DFT results

HSE06@PBE predicts that ordered Si$_{2.5}$Ge$_{0.5}$C$_{2}$ in I-4 ((001)-plane biaxial strain: +0.5%) has a calculated minimum vertical band gap of 1.869 eV.

PET-OMat-S (machine-learned potential) predicts that RuNi in P4/mmm (ε_[100] = -1.5%, uniaxial) has an atomic volume of 12 A^3/atom.

r2SCAN meta-GGA predicts that Sc$_{2}$InN$_{3}$ in P-3m1 (ε_[0001] = +1%, uniaxial) has a m$_{h}$* (harmonic average over directions) of 0.420 m0, an energy difference ΔE with respect to the unstrained lattice of 1.340 meV/atom and a σ (uniaxial, tension positive) of 3.664 GPa.

PET-OMAD-S+D3(BJ) (machine-learned potential) gives ordered K$_{2}$LiAs$_{0.5}$P$_{0.5}$ in Amm2 ((001)-plane biaxial strain: -3%) an energy difference ΔE with respect to the unstrained lattice of 6.831 meV/atom and an average in-plane stress (tensile positive) of -1.464 GPa.

DFT (PBEsol) predicts that ordered Sc$_{0.25}$Ga$_{0.25}$Al$_{0.5}$N in Pm (ε_[010] = +0.75%, uniaxial) has an energy difference ΔE with respect to the unstrained lattice of 0.469 meV/atom and a σ (uniaxial, tension positive) of 1.816 GPa.

LDA (VWN) predicts that ordered Hf$_{0.5}$Ti$_{0.5}$Si$_{2}$ in F222 has a calculated bandgap of 0.0 eV.

MACE-MPA-0 (machine-learned potential) predicts that ordered LaNiGa$_{1.5}$Al$_{0.5}$ in Amm2 ((010)-plane biaxial strain: +1.5%) has an atomic volume of 21 A^3/atom.

DFT-LDA gives HfTi$_{2}$VO$_{8}$ in Cmmm ((010)-plane biaxial strain: -1.6%) a maximum first-shell bond length around vanadium of 1.954 Å and a (010) out-of-plane strain of 0.557 %.

HSE06@PBE gives SrPbF$_{4}$ in R-3m ((0001)-plane biaxial strain: +1%) a calculated minimum vertical band gap of 6.335 eV.

DFT (PBEsol) predicts that YScAlN$_{3}$ in Cm (ε_[010] = +1%, uniaxial) has an atomic volume of 11 A^3/atom.

DFT (PBE) predicts that GeSi$_{2}$O$_{6}$ in C2 (ε_[001] = +1%, uniaxial) (remark: without LO-TO splitting) has a highest optical phonon frequency at Γ of 1085 cm^-1.

rigid-ion Morse (force field) predicts that ordered ZnSn$_{0.5}$Si$_{0.5}$O$_{3}$ in R3 has an elastic constant C$_{44}$ of 41.53 GPa and a Hill-averaged Poisson ratio of 0.313.

LAK gives perovskite MgGeO3 in Pnma (remark: doubtful: it includes the strain energy of another functional's geometry) a ΔE$_{f}$ of -2.3 eV per atom. Experiment gives MgGeO3 (phase not stated) a formation enthalpy of -2.5046 eV/atom (298 K).

DFT (PBEsol) gives ordered Ge$_{0.25}$Si$_{0.75}$O$_{2}$ in C2/m (uniaxial ε_[001] = +2%, ε$_{⊥}$ = 0) a calculated minimum vertical band gap of 3.506 eV.

DFT-LDA gives ordered Cd$_{0.5}$Zn$_{0.5}$S$_{0.5}$Se$_{0.5}$ in P3m1 ((0001)-plane biaxial strain: +1%) an energy difference ΔE with respect to the unstrained lattice of 1.499 meV/atom and an average in-plane stress (tensile positive) of 1.168 GPa.

DFT (PBEsol) gives a sheet of ZrSSe (-1.5% biaxial strain in its plane) a m$_{h}$* (harmonic average over directions) of 0.181 m0, an energy difference ΔE with respect to the unstrained lattice of 5.635 meV/atom and a mean in-plane 2D stress (positive = tensile) of -1.415 N/m.

DFT (PBEsol) predicts that InBPSb in R3m (under 1.5 GPa pressure) has a calculated bandgap of 0.4 eV.

DFT (PBE) predicts that rock-salt ScN (+3% (001) biaxial strain, out-of-plane dimension fixed) has a lowest optical phonon frequency at Γ (imaginary shown as negative) of 182.3 cm^-1.

LAK predicts that ordered Mg$_{0.5}$Hg$_{0.5}$Se in P4/mmm (under 1.5 GPa pressure) has an atomic volume of 23 A^3/atom.

PBE+U predicts that V2FeO3F3 in P21 has an atomic volume of 12 A^3/atom.

BLYP gives Fe$_{3}$Co$_{3}$Mg$_{2}$C$_{2}$ in P4mm (ε_[110] = +1%, uniaxial) a D(E) averaged from about 0.2 eV below to about 0.2 eV above E$_{F}$ of 0.684 states/eV per atom, a spin polarisation near the Fermi level of -70.37 % and a largest local spin magnetic moment μ$_{spin}$ of 1.371 μ_B.

DFT (PBE) gives Sc$_{4}$InGaN$_{6}$ in C2/m ((001)-plane biaxial strain: -3%) an atomic volume of 11 A^3/atom.

DFT (PBE) gives GeSnO$_{3}$ in Amm2 an electron band mass of 0.36 m0.

HSE06 hybrid DFT gives GeBi$_{2}$Ga$_{2}$Te$_{7}$ in P-3m1 a calculated bandgap of 0.0 eV.